Calculated properties

Within r²SCAN+rVV10, ZrP2O6F2 in P-3m1 is found to have a computed min. direct gap of 4.80 eV.